Formula & Space group & System & Theory & Strain energy per atom [meV atom⁻¹] & Mean in-plane normal stress in the tension-positive convention [GPa] \\
\hline
Ge2SiN4 & I-42d & -2.25% biaxial strain in the (100) plane & DFT-LDA & 9.838 & -6.630 \\